4H-SiC in P63mc, B on Si's site next to Mg on Si's site, on the quasi-cubic site of Si and the quasi-cubic site of Si, net spin 2 μB at charge +1 and 3 μB at charge 0 / HISS (remark: the spin is unsure; a lower electronic state was found; such values missed their lab check) / E(q = +1, R$_{eq}$ of q = 0) − E(q = +1, R$_{eq}$ of q = +1) 0.68 eV / HR factor, q = +1, starting at the q = 0 geometry 12 / effective phonon frequency ħΩ for charge state +1 in the +1/0 configuration coordinate diagram 52 meV / E(q = 0, R$_{eq}$ of q = +1) − E(q = 0, R$_{eq}$ of q = 0) 2.45 eV / HR factor, q = 0, starting at the q = +1 geometry 34 / effective phonon frequency ħΩ for charge state 0 in the +1/0 configuration coordinate diagram 71 meV
hexagonal lanthanum sesquioxide in P-3m1, Ti-on-La substitution (TiLa), spin-polarized, total moment 1 μB at charge state 0 and 0 μB at charge state -1, not the lowest-energy structure but a metastable one at charge state -1 / DD-r2SCAN (remark: a lower electronic state was found; such values missed their lab check) / E(q = 0, R$_{eq}$ of q = -1) − E(q = 0, R$_{eq}$ of q = 0) 1.15 eV / HR factor, q = 0, starting at the q = -1 geometry 33 / effective phonon frequency ħΩ for charge state 0 in the 0/-1 configuration coordinate diagram 30 meV / effective phonon frequency ħΩ for charge state -1 in the 0/-1 configuration coordinate diagram 28 meV
monoclinic hafnium(IV) oxide, Mg-vacancy pair (MgHf–VO), 3-fold Hf-coordinated O site, mean distance 2.08 Å, total magnetic moment 1 μB for q = -1 and 0 μB for q = -2, metastable configuration for q = -2 / DD-r2SCAN (remark: such values missed their lab check) / E(q = -1, R$_{eq}$ of q = -2) − E(q = -1, R$_{eq}$ of q = -1) 1.06 eV / HR factor, q = -1, starting at the q = -2 geometry 31 / effective phonon frequency ħΩ for charge state -1 in the -1/-2 configuration coordinate diagram 29 meV / E(q = -2, R$_{eq}$ of q = -1) − E(q = -2, R$_{eq}$ of q = -2) 0.95 eV / HR factor, q = -2, starting at the q = -1 geometry 28 / effective phonon frequency ħΩ for charge state -2 in the -1/-2 configuration coordinate diagram 27 meV
beta-Si3N4 in P63/m, Ti on Si's site next to interstitial H, net spin 0 μB at charge -1 and 1 μB at charge -2 / HISS (remark: such values missed their lab check) / E(q = -1, R$_{eq}$ of q = -2) − E(q = -1, R$_{eq}$ of q = -1) 0.84 eV / HR factor, q = -1, starting at the q = -2 geometry 11 / effective phonon frequency ħΩ for charge state -1 in the -1/-2 configuration coordinate diagram 67 meV / E(q = -2, R$_{eq}$ of q = -1) − E(q = -2, R$_{eq}$ of q = -2) 0.84 eV / HR factor, q = -2, starting at the q = -1 geometry 11 / effective phonon frequency ħΩ for charge state -2 in the -1/-2 configuration coordinate diagram 65 meV
beta-gallium sesquioxide in C2/m, N-vacancy pair (NO–VGa), Ga site with 4 O neighbours at a mean 1.84 Å and O site with 3 Ga neighbours at a mean 1.87 Å, magnetic moment 0 μ_B at q = +2 and 1 μ_B at q = +1 / HISS (remark: one charge is never the lowest (negative U); the same atoms are lower as another defect; it has rearranged away from the named sites; such values missed their lab check) / E(q = +2, R$_{eq}$ of q = +1) − E(q = +2, R$_{eq}$ of q = +2) 1.79 eV / HR factor, q = +2, starting at the q = +1 geometry 43 / effective phonon frequency ħΩ for charge state +2 in the +2/+1 configuration coordinate diagram 38 meV / E(q = +1, R$_{eq}$ of q = +2) − E(q = +1, R$_{eq}$ of q = +1) 1.77 eV / HR factor, q = +1, starting at the q = +2 geometry 40 / effective phonon frequency ħΩ for charge state +1 in the +2/+1 configuration coordinate diagram 40 meV
diamond cubic elemental silicon, B-Ga pair (BSi–GaSi), M$_{tot}$ = 1 μ_B at q = -1, M$_{tot}$ = 0 μ_B at q = -2 / DD-r2SCAN (remark: the pair isn't bound at some charges; from an extrapolated curve; such values missed their lab check) / E(q = -1, R$_{eq}$ of q = -2) − E(q = -1, R$_{eq}$ of q = -1) 0.12 eV / HR factor, q = -1, starting at the q = -2 geometry 5.5
cubic zinc telluride, Zn vacancy (VZn), M$_{tot}$ = 0 μ_B at q = 0, M$_{tot}$ = 1 μ_B at q = -1 / DFT-HSE06 (remark: the spin is unsure; from an extrapolated curve; such values missed their lab check) / E(q = 0, R$_{eq}$ of q = -1) − E(q = 0, R$_{eq}$ of q = 0) 0.80 eV
tetragonal strontium titanium trioxide, Ag-on-Ti substitution (AgTi), M$_{tot}$ = 1 μ_B at q = -2, M$_{tot}$ = 0 μ_B at q = -3 / DFT-HSE06 (remark: depends on the cell's size; may include a distortion of the host itself; such values missed their lab check) / E(q = -2, R$_{eq}$ of q = -3) − E(q = -2, R$_{eq}$ of q = -2) 1.08 eV / HR factor, q = -2, starting at the q = -3 geometry 37 / effective phonon frequency ħΩ for charge state -2 in the -2/-3 configuration coordinate diagram 23 meV / E(q = -3, R$_{eq}$ of q = -2) − E(q = -3, R$_{eq}$ of q = -3) 1.04 eV / HR factor, q = -3, starting at the q = -2 geometry 36 / effective phonon frequency ħΩ for charge state -3 in the -2/-3 configuration coordinate diagram 22 meV
indium gallium zinc oxide in P2/m, W-O pair (W$_{\mathrm{In}}$–O$_{\mathrm{i}}$), with an ordered cation distribution, In sublattice site surrounded by 6 O at 2.19 Å on average, net spin moment 0 μB when the charge is +3 and 1 μB when it is +2, in a metastable geometry when it is +2 / DD-r2SCAN (remark: one charge is never the lowest (negative U); such values missed their lab check) / E(q = +3, R$_{eq}$ of q = +2) − E(q = +3, R$_{eq}$ of q = +3) 1.00 eV / HR factor, q = +3, starting at the q = +2 geometry 37 / effective phonon frequency ħΩ for charge state +3 in the +3/+2 configuration coordinate diagram 22 meV / E(q = +2, R$_{eq}$ of q = +3) − E(q = +2, R$_{eq}$ of q = +2) 1.06 eV / HR factor, q = +2, starting at the q = +3 geometry 41 / effective phonon frequency ħΩ for charge state +2 in the +3/+2 configuration coordinate diagram 22 meV
rutile titanium(IV) oxide in P4$_{2}$/mnm, Rh-on-Ti substitution (RhTi), M$_{tot}$ = 3 μ_B at q = +2, M$_{tot}$ = 2 μ_B at q = +1 / DFT-HSE06 (remark: depends on the cell's size; from an extrapolated curve; such values missed their lab check) / E(q = +2, R$_{eq}$ of q = +1) − E(q = +2, R$_{eq}$ of q = +2) 1.00 eV / HR factor, q = +2, starting at the q = +1 geometry 30
zircon-type hafnium(IV) silicate, Sb-on-Hf substitution (SbHf), M$_{tot}$ = 1 μ_B at q = 0, M$_{tot}$ = 0 μ_B at q = -1 / DFT-HSE06 (remark: one charge is never the lowest (negative U); such values missed their lab check) / E(q = 0, R$_{eq}$ of q = -1) − E(q = 0, R$_{eq}$ of q = 0) 1.12 eV / HR factor, q = 0, starting at the q = -1 geometry 20 / effective phonon frequency ħΩ for charge state 0 in the 0/-1 configuration coordinate diagram 50 meV / E(q = -1, R$_{eq}$ of q = 0) − E(q = -1, R$_{eq}$ of q = -1) 1.22 eV / HR factor, q = -1, starting at the q = 0 geometry 22 / effective phonon frequency ħΩ for charge state -1 in the 0/-1 configuration coordinate diagram 49 meV
alpha-aluminum(III) oxide in R-3c, As-on-Al substitution (AsAl), M$_{tot}$ = 0 μ_B at q = 0, M$_{tot}$ = 1 μ_B at q = -1 / DFT-HSE06 (remark: such values missed their lab check) / E(q = 0, R$_{eq}$ of q = -1) − E(q = 0, R$_{eq}$ of q = 0) 2.07 eV / HR factor, q = 0, starting at the q = -1 geometry 62 / effective phonon frequency ħΩ for charge state 0 in the 0/-1 configuration coordinate diagram 29 meV / E(q = -1, R$_{eq}$ of q = 0) − E(q = -1, R$_{eq}$ of q = -1) 2.52 eV / HR factor, q = -1, starting at the q = 0 geometry 87 / effective phonon frequency ħΩ for charge state -1 in the 0/-1 configuration coordinate diagram 26 meV